Computed values

With PBEsol, we obtain for Na1 Rb1 Se1 Te1 (P3m1) a volume per atom of 36.5 Å3/atom.